β-Ga2O3 (C2/m), Ag on Ga's site, on the Ga site with 6 O neighbours at a mean 2.00 Å, net spin 2 μB at charge 0 and 1 μB at charge -1 / r²SCAN (remark: the host also self-traps holes; such values missed their lab check) / full width at half maximum of the emission band at 0 K for hole capture at charge -1: 0.47 eV
a-InGaZnO₄ at a low density of 5.53 g/cm³, O atom (bonded to 3 In and 1 Ga; 3.15 Å from the defect) at interstitial H (charge -1; as a hydroxyl; nearest metals Ga at 2.4 Å, In at 2.8 Å, In at 2.8 Å, Ga at 2.9 Å and Zn at 2.9 Å) / HSE06 on r2SCAN geometries (remark: such values missed their lab check; a learned potential made the glass; it may ionize in a larger cell; metals trap two of the electrons, and in HSE06 such forms are almost never as stable as charge +1; includes a lasting rearrangement of the glass) / nuclear quadrupole coupling constant C_Q of ¹⁷O: 2.70 MHz
4H-silicon carbide, Cu-on-Si substitution (Cu_Si), 4H polytype, charge +1, spin 1, on the hexagonal site of Si, about C1 symmetry, nucleus: C with 3 Si at 1.87 Å and 1 Cu at 2.02 Å, with the most spin, mean of 2 alike / DD-PBE0 on HSE06 geometries / isotropic ¹³C hyperfine coupling constant: 24.3 MHz / dipolar ¹³C hyperfine coupling constant T (A∥ = a_iso + 2T): 17.6 MHz / integrated spin magnetization in the atom's Voronoi volume: 0.387 electrons
β-phase Si₃N₄ (0001) surface with areal densities of 6.0 NH₂/nm² and 6.0 NH/nm², gain peak (mostly the symmetric C-H stretch of CH3 bonded to Si) in the infrared difference spectrum (after less before, reacting groups only, field normal to the surface, 20 cm-1 line width) of the step N-H* + SiMe3Cl → N-SiMe3* + HCl, 1.5 nm² per periodic cell / r2SCAN+rVV10 (remark: not checked against measurements; the product may have lower forms) / infrared intensity per cell of a single line as high as the gain peak: 3.7 km/mol
reaction Ru(CH3C(O)CC(CH3)O)(acac)(CO)2* → Ru(acac)(CO)2* + CH3C(O)CC(CH3)O* on Ru/Si-terminated CsCl-type RuSi(110), acac: acetylacetonate / RPBE//rev-vdW-DF2 (remark: this method puts whole depositions too far uphill) / reaction energy with each species adsorbed separately: -1.26 eV
gas-phase reaction Ta(OH)3 → Ta(OH)2 + OH / r2SCAN-D4//PBE0-D3(BJ) (remark: not checked against measurements; a ground state's spin is unsure) / bond dissociation enthalpy, ΔH_298: 502.2 kJ/mol
adlayer of Cp on Si-terminated tetragonal MoSi2(112), slab cell with a surface area of 1.24 nm² / r2SCAN+rVV10//rev-vdW-DF2 (remark: not checked against measurements) / ΔEf per adsorbate at 0.8 nm^-2 vs. CH₄(g) and H₂(g), mean: 5.67 eV / ΔEf per adsorbate at 1.6 nm^-2 vs. CH₄(g) and H₂(g), mean: 5.79 eV / ΔEf per adsorbate at 2.4 nm^-2 vs. CH₄(g) and H₂(g), mean: 5.85 eV / ΔEf per adsorbate at 3.2 nm^-2 vs. CH₄(g) and H₂(g), mean: 5.83 eV / ΔEf per adsorbate at 4.0 nm^-2 vs. CH₄(g) and H₂(g), mean: 5.95 eV / ΔEf per adsorbate at 4.8 nm^-2 vs. CH₄(g) and H₂(g), mean: 6.20 eV
gas-phase reaction ReCp(CO)2(NMe3) → ReCp(CO)2 + NMe3 / PBE0-D3(BJ) (remark: not checked against measurements) / bond dissociation enthalpy, ΔH_298: 171.3 kJ/mol / ΔS_rxn at 298 K and 1 bar: 185 J/(mol K)
gas-phase reaction AlMe2(OMe) → AlMe2 + OMe / ωB97M-V//PBE0-D3(BJ) (remark: not checked against measurements) / bond dissociation enthalpy, ΔH_298: 489.5 kJ/mol / G(products) − G(reactants) at 298 K and 1 bar: 444 kJ/mol / G(products) − G(reactants) at 500 K and 1 bar: 411 kJ/mol / G(products) − G(reactants) at 700 K and 1 bar: 378 kJ/mol
P substituting for one Ru atom at a depth of 1.3 Å in Al-terminated RuAl(100) / rev-vdW-DF2 (remark: this method missed its lab check on pure metals; run without spin, though it may be magnetic; metastable, as the impurity lies over 1 eV lower away from the site) / ΔE_sub (P from PH₃(g) − 3/2 H₂(g), Ru to Ru(s)): 1.14 eV / ΔE_seg (this site minus the equivalent site at 4.3 Å depth): 0.48 eV
methylated amorphous SiO2 (a model of SiOCH), with 2.8 Si-CH3 and 1.4 OH per nm², carrying the product of O-H* + Ru(cymene)(chd) → O-Ru(cymene)(chd·H)*, H2 adsorbed, in-plane cell area 1.45 nm² / transition-state theory on rev-vdW-DF2//r2SCAN+rVV10 (remark: not checked against measurements; one patch of a glass that a learned potential made; the slab may have a lower form) / log10 of the rate coefficient for molecular desorption in s⁻¹ at 250 °C: 13.0 / log10 of the rate coefficient for molecular desorption in s⁻¹ at 350 °C: 13.0 / log10 of the rate coefficient for molecular desorption in s⁻¹ at 450 °C: 12.9
Mo/Mo(110), single adatom at a close-packed step with alternating Mo and Si edge atoms / RPBE (remark: the adatom is metastable, as it's lower once it enters or rearranges the surface; the added element's arrangement is assumed) / relative energy of the lower-edge step site (terrace = 0): -0.293 eV
third intermediate in the aqueous cleavage of the Zr-O bond of ZrF3-OZr(OH)3 (a cluster model of ZrO2) by H3PO4, 3 further explicit waters, etchant at 1 mol/L, a path on which the metal first binds the new group; at this point: with the bond whole and a new group other than water on the metal / B3LYP-D4/C-PCM / length of the Zr–O bond to the leaving group: 2.158 Å
copper (111) surface, bare before adsorption, with 4.6 × 10¹⁴ N atoms/cm² adsorbed, removal of one surface atom as Cu(g), 0.66 nm² slab cell / rev-vdW-DF2//r2SCAN+rVV10 (remark: not checked against measurements; a rebuilt layer, which a real surface needn't reach; an upper bound) / energy required for removal at the least strongly held site found, any ligands being taken from the surface: 4.05 eV
gas-phase electron-impact dissociative ionization e + ZnCl₂(PH₃) → ZnCl₂⁺ + PH₃ + 2e / CCSD(T)//ωB97X-D3(BJ) (remark: not checked against measurements) / thermodynamic threshold (T = 0 K): 12.14 eV
tungsten carbide (P6̄m2, no. 187), vacancy-assisted Mn migration, substitutional on the W site, paired with V_W / r²SCAN (remark: not checked against measurements; activation energies built on it missed their lab check) / activation energy for migration within the (001) plane: 3.59 eV / upper bound on the migration barrier for three-dimensional diffusion: 4.22 eV / energy of the highest solute–vacancy exchange transition state above the lowest-energy solute–vacancy pair: 2.40 eV